Calculated properties

Calculations on an O atom (bonded to 1 In and 2 Ga; 2.88 Å from the defect) at an O vacancy holding one H (charge +1; as H on metal; the missing O was bonded to 1 Ga and 3 Zn; nearest metals Zn at 1.8 Å, Zn at 2.0 Å, Zn at 2.3 Å, Ga at 2.9 Å and Zn at 3.4 Å) in amorphous In-Ga-Zn-O (In:Ga:Zn = 2:1:3) with HSE06 on r2SCAN geometries (remark: such values missed their lab check; a learned potential made the glass) yield a quadrupole coupling C_Q of ¹⁷O of 5.74 MHz.
Calculations on the reaction SiH2I2* → SiH2I* + I* on Si-terminated tetragonal MoSi2(112) precovered with 3.6 (Cp) per nm² (periodic surface cell of 1.65 square nanometres) with r2SCAN+rVV10//rev-vdW-DF2 (remark: the same calculation in rev-vdW-DF2 missed its lab check on clean surfaces' barriers; the layer rearranges into a higher form than its reference, and a lower one may exist; the search may have missed a lower arrangement of the layer) yield an activation barrier from the adsorbed reactant of 1.05 eV, a reverse activation barrier from the separately adsorbed products of 1.05 eV and an energy of the transition state relative to the gas-phase reactant of 0.62 eV.
With PBEsol on HSE06 geometries, we obtain for Hf on La's site next to interstitial H in hexagonal La2O3 (space group P-3m1) (charge -1, spin 1/2, about Cs symmetry, nucleus: Hf with 5 O at 2.05 to 2.12 Å and 1 H at 2.10 Å, part of the defect, 4.13 Å from the atom with the most spin) (remark: a lower, rearranged state exists; the cell is far too small for this state) a net spin on the atom (in its Voronoi cell) of 0.004 electrons.
Calculations on O trapped at a vacancy of Co in CoSi2 (space group Fm-3m) (O next to 2 Si) with DFT-r2SCAN (remark: not checked against measurements) yield a binding energy of interstitial O to the vacancy (positive if they attract, without zero-point energy) of 1.23 eV and a binding energy of interstitial O to the vacancy (positive if they attract, with zero-point energy) of 1.23 eV.
With rev-vdW-DF2, we obtain for I adatom on the Al-terminated (10-11) surface of Ni2Al3 (remark: this method missed its lab check on binding energies) a harmonic free energy of adsorption at 10 Pa (200 °C) of -2.38 eV, a harmonic free energy of adsorption at 10 Pa (300 °C) of -2.17 eV and a harmonic free energy of adsorption at 10 Pa (400 °C) of -1.97 eV.
Calculations on subsurface interstitial H under the Al-terminated NiAl(100) surface (the most weakly bound atom of an adsorbed layer of 10.6 H atoms/nm² (7 per cell), with the others left on the surface, most stable site up to 2.15 Å deep) with rev-vdW-DF2 yield a largest displacement of a host atom (in the cell, from all its H atoms together) of 0.37 Å and a strain energy of the host lattice (in the cell, from all its H atoms together) of 0.62 eV.
With r2SCAN+rVV10, we obtain for the etch step *TaF2 + *F → TaF3(g) (the Ta is an adatom, and takes F from the terrace) on Ta(110) bearing 0.8 terrace F per nm² (in-plane supercell area: 1.23 nm2) a zero-point correction to the activation barrier of -0.02 eV.
With r2SCAN with semicore states, we obtain for a Ga atom (bonded to 4 O at 1.79 to 1.87 Å) in amorphous Ga2O3 (defect-free, quenched sample 5) (remark: such values missed their lab check; a learned potential made the glass; the sign means little, as η is near 1) a quadrupole coupling C_Q of ⁷¹Ga of -16.7 MHz.
With harmonic transition-state theory on r2SCAN+rVV10//rev-vdW-DF2, we obtain for the reaction HCN* → CN* + H* on Ni/Si-terminated NiSi(111) (remark: the same calculation in rev-vdW-DF2 missed its lab check on barriers) a log10 of the backward rate constant in s⁻¹ (300 °C, per site at unit coverages) of 4.1.
With harmonic transition-state theory on r2SCAN+rVV10//rev-vdW-DF2, we obtain for N(CH3)2 elimination from surface-bound Al(N(CH3)2)3Br, giving adsorbed Al(N(CH3)2)2Br and adsorbed N(CH3)2, on Al-terminated D023 ZrAl3(110) (remark: the same calculation in rev-vdW-DF2 missed its lab check on barriers) a log10 of the forward rate constant in s⁻¹ (200 °C) of 8.9, a log10 of the forward rate constant in s⁻¹ (300 °C) of 9.6, a log10 of the forward rate constant in s⁻¹ (400 °C) of 10.0 and a log10 of the backward rate constant in s⁻¹ (300 °C, per site at unit coverages) of -2.7.
With DFT-r2SCAN, we obtain for hydrogen at an interstitial site in zinc-blende boron monoarsenide (spin-polarized, total moment 1 μB at charge state 0 and 0 μB at charge state -1, not the lowest-energy structure but a metastable one at charge state -1) (remark: such energies were too low in their lab check) a vertical emission energy if radiative (electron capture at charge 0) of 0.06 eV, a vertical photoionization energy (electron release from charge -1) of 0.29 eV, a vertical emission energy if radiative (hole capture at charge -1) of 1.08 eV and a vertical photoionization energy (hole release from charge 0) of 1.32 eV.
With RPBE ΔSCF on r2SCAN+rVV10 geometries, we obtain for an O atom (bonded to S, and to Ru of the surface) of intact adsorbed SOCl2 on O(2×2)/Ru(0001) surface with hcp-site O at 1/4 ML coverage (adsorbed at a surface density of 0.99 × 10¹⁴ per cm²) (remark: at best metastable, as a reacted form is lower) a core-level O 1s binding energy (from the Fermi level, calibrated to one measured line) of 531.71 eV.
With r2SCAN+rVV10, we obtain for an isolated S atom on free-standing 1L h-BN with a hexagonal six-atom pore whose 6 rim atoms are each bonded to one H (remark: not checked against measurements; roughly relaxed, and needn't be a minimum or a saddle) an energy relative to the free atom (held at the neck of the widest channel) of 1.15 eV.
With DFT-PBEsol, we obtain for antipolar o-HfO2 (Pbca) with 6.25% of cation sites occupied by Ba and 6.25% by W (0 GPa, Hf28Ba2W2O64 quasirandom supercell, single configuration) (remark: not checked against measurements) a shortest edge of the pseudocubic cell of 5.048 Å, a middle edge of the pseudocubic cell of 5.098 Å and a longest edge of the pseudocubic cell of 5.240 Å.
Calculations on O vacancy in amorphous Ga–Zn–O with a cation ratio Ga:Zn of 5:1 (average over sites) with DFT-r2SCAN (remark: a learned potential made the glass; not checked against measurements; the RPA puts such levels lower in energy) yield a transition level below conduction band (+2/0) of 0.21 eV and a transition level below conduction band (+2/0, after any downhill hop at each charge) of 0.16 eV.
With rev-vdW-DF2, we obtain for the surface reaction TiF2* + H* → TiF* + HF* on an Si/Ti-terminated C54-TiSi2(131) slab in the a < b < c axis setting (remark: this method missed its lab check) an activation barrier from the separately adsorbed reactants of 2.69 eV.
With HSE06-D3(BJ)//r2SCAN+rVV10, we obtain for the etch step *GaBr2 + Br2(g) → *GaBr2-Br + Br (on 1 P), where Br is shared with Ga (Br2 splitting its Br-Br bond; once the site has reacted with 2 Br2) on bare GaP(110) (1.25 nm² cell) (remark: not checked against measurements) an adsorption energy before reaction (negative if bound) of -0.93 eV and a reaction energy (from the separated reactants to the product) of -2.88 eV.
Calculations on aluminum at the zirconium position paired with tantalum at the zirconium position in monoclinic zirconium oxide (space group P21/c) (charge -1, spin 1/2, about C1 symmetry, nucleus: Zr with 7 O at 2.06 to 2.34 Å, 3.24 Å from the atom with the most spin) with PBEsol on HSE06 geometries (remark: hardly checked against measurements for such a metal; the isotropic part is numerically unsure by about 3 MHz; the isotropic part lacks core polarization) yield an isotropic ⁹¹Zr hyperfine coupling a of 13.7 MHz.
Calculations on the transition state for the gas-phase protolysis reaction WO2(NH2)Cl + NH3 → WO2(NH2)2 + HCl (on the singlet potential energy surface) with ωB97X-D3(BJ) yield a magnitude of the imaginary frequency of 500 cm-1 and a total Hirshfeld charge on the first reactant's atoms of -0.13 e.
With HSE06 on r2SCAN geometries, we obtain for an O atom (bonded to 4 In; 3.32 Å from the defect) at an O vacancy holding one H (charge -1; as H on metal; the missing O was bonded to 3 In; nearest metals In at 1.7 Å, In at 2.0 Å, In at 2.3 Å, In at 2.9 Å and Zn at 3.4 Å) in In-Zn-O in the amorphous phase (In:Zn at. ratio 5:1) (remark: such values missed their lab check; a learned potential made the glass; the structure isn't a minimum in HSE06; it may ionize in a larger cell; metals trap two of the electrons, and in HSE06 such forms are almost never as stable as charge +1) a quadrupole coupling C_Q of ¹⁷O of 2.92 MHz.
With r2SCAN-D4//ωB97X-D3(BJ), we obtain for the gas-phase dissociative ionization e⁻ + Se(NHMe)(NEtMe) → Se(NHMe) + NEtMe⁺ (rearranged) + 2 e⁻ (remark: not checked against measurements) a thermochemical threshold energy at 0 K of 6.96 eV.
Calculations on an O atom (neighbours Zn at 1.95 Å (which has 4 O), Zn at 2.14 Å (5 O), In at 2.24 Å (5 O), In at 2.27 Å (6 O)) in amorphous In-Zn oxide (In:Zn = 1:3) (defect-free, quenched sample 6, 1 eV broadening, energy scale calibrated to ZnO's measured peak) with LAK with a full core hole on r2SCAN geometries (remark: such values missed their lab check; a learned potential made the glass) yield an onset of the O K-edge absorption (where the cross-section reaches 0.25 Mb) of 531.50 eV, a centroid of the O K-edge absorption (over 528 to 548 eV) of 537.90 eV, a peak energy of the O K-edge absorption (1st of 4 peaks) of 533.6 eV, a peak energy of the O K-edge absorption (2nd of 4 peaks) of 535.0 eV, a peak energy of the O K-edge absorption (3rd of 4 peaks) of 536.9 eV and a peak energy of the O K-edge absorption (4th of 4 peaks) of 541.3 eV.
With PBEsol on HSE06 geometries, we obtain for silver at the silicon position in beta-trisilicon tetranitride (space group P63/m) (charge -1, spin 1, about Cs symmetry, nucleus: Ag with 4 N at 2.02 to 2.08 Å, part of the defect and with the most spin) a net spin on the atom (in its Voronoi cell) of 0.577 electrons.
With LDA on r2SCAN+rVV10 geometries, we obtain for a (10-10)-cut slab of B4 (wurtzite, P63mc) AlN with 6 cationic layers and vacuum on both sides (bare 3×2 supercell of 92 Å² with 1 La substituting for Al, dopants in cation layer 2 from the surface) (remark: the same calculation in r2SCAN+rVV10 missed its lab check) a segregation energy from the film's middle (negative if favorable) of -0.584 eV per La.
With rev-vdW-DF2//PBE0-D3(BJ), we obtain for the gas-phase reaction CF2C(OH)CHC(CF3)OH → CF3C(O)CHC(CF2)OH + H (remark: not checked against measurements) a reaction enthalpy at 298 K of 272.6 kJ/mol.
Calculations on diffusion of the pair of substitutional Cu and a vacancy on Si sites in bulk C11b WSi2 with RPBE (remark: not checked against measurements) yield a migration barrier of 0.55 eV.
With RPBE//rev-vdW-DF2, we obtain for the reaction COH* → OH* + C* on Al/Cu-terminated η2-CuAl(001) (axes b < c < a) an activation barrier from the adsorbed reactant of 0.10 eV.
Calculations on niobium at the aluminum position in rhodium aluminide (space group Pm-3m) with DFT-r2SCAN yield a Bader charge of Nb of 1.44 e, a magnetic moment of Nb of 0 μB, a relaxation volume of 7.7 Å³, a shortest Nb-Rh distance of 2.61 Å and a shortest Nb-Al distance of 3.01 Å.
Calculations on the reaction Ir(hfac)(CO)2* + H* → Ir(CO)2* + Hhfac* on Ir(100) (Hhfac: hexafluoroacetylacetone (enol), hfac: hexafluoroacetylacetonate) with r2SCAN+rVV10//rev-vdW-DF2 (remark: the same calculation in rev-vdW-DF2 missed its lab check; the saddle is only one stage's, and another may be higher; the barrier may be too low, as DFT didn't follow the whole path; DFT didn't follow the whole path) yield an activation barrier from the separately adsorbed reactants of 0.92 eV.
Calculations on SiHCl3 adsorbed on Si-terminated NbSi2(10-12) precovered with 6.5 Br per nm² (periodic surface cell of 1.53 square nanometres) with rev-vdW-DF2 (remark: the surface itself rearranges) yield a longest Cl-Si bond length within the adsorbate of 2.05 Å and a Si-H bond length within the adsorbate of 1.47 Å.
With r2SCAN+rVV10, we obtain for the reaction P-O + CH3OH → P-OCH3 + H-O of one molecule with one P-O bond in phosphosilicate glass (PSG) with P:Si = 1:8 (Si32P4O74 model) (transition structure for scission of a representative 1.58 Å bond in a 132° P–O–P bridge, target P bound to 4 O, departing O to 2 P) (remark: the glass is a bond-switching model; other bonds change too; the highest of 2 saddles; the H passes by way of another atom) a distance from the attacked P to the leaving O of 2.44 Å, a distance from the attacked P to the molecule's O of 1.54 Å, a distance from the molecule's O to the transferred H of 2.71 Å and a distance from the leaving O to the transferred H of 1.70 Å.
Calculations on an O atom (bonded to 2 In and 1 Ga; 3.93 Å from the defect) at interstitial H (charge +1; as a hydroxyl; nearest metals In at 2.5 Å, In at 2.6 Å, In at 2.8 Å, Ga at 2.9 Å and In at 3.0 Å) in In-Ga-O in the amorphous phase (In:Ga at. ratio 2:1) with DFT-r2SCAN (remark: such values missed their lab check; a learned potential made the glass; includes a lasting rearrangement of the glass) yield a quadrupole coupling C_Q of ¹⁷O of 4.46 MHz and a field-gradient asymmetry η of 0.60.